First-principles data

According to r2SCAN+rVV10, a neutral Sb atom on P's site in clean (110) surface of InP (1.47 nm² cell) has an average Sb-host bond distance d_avg (surface atomic layer) of 2.80 angstrom, a ⟨d(Sb–host)⟩ for Sb in atomic layer 2 of 2.76 angstrom, a mean Sb–host bond distance with Sb in the 3rd atomic layer of 2.77 angstrom, a fourth-layer mean Sb–host bond length of 2.74 angstrom and a mean Sb-host bond distance (Sb in the 6th atomic layer) of 2.74 angstrom.
According to r2SCAN+rVV10, a neutral Sb atom on N's site in clean GaN(10-10) (1.32 nm² cell) has an average Sb-host bond distance d_avg (surface atomic layer) of 2.60 angstrom, a fourth-layer mean Sb–host bond length of 2.55 angstrom and a mean Sb-host bond distance (Sb in the 6th atomic layer) of 2.54 angstrom.
According to r2SCAN+rVV10, a neutral Sb atom on N's site in H-covered AlN(0001) (H on three top atoms in four, 1.00 nm² cell) (remark: includes a rearrangement of the surface) has a mean length of the Sb atom's bonds to the host (in the second atomic layer) of 2.61 Å and a mean length of the Sb atom's bonds to the host (in the fourth atomic layer) of 2.46 Å.